CaTl3 (Pm-3m)
functional: DFT-r2SCAN
density: 9.66 g/cm^3
E_coh: 2.37 eV per atom
density of states at the Fermi level: 0.479 per eV per atom

calcium metatantalate (P-31m, #162)
functional: HSE06, on the structure from r2SCAN, of the electrons alone, at long wavelengths
HSE06-calculated refractive-index anisotropy Δn: 0.298
refractive index n (HSE06): 1.935